gaseous MoF5(NiPr2)⁻ (doublet, anion of: (diisopropylamido)pentafluoromolybdenum) was studied in ωB97X-D3(BJ), where its largest F-Mo-N angle equals 176 degrees.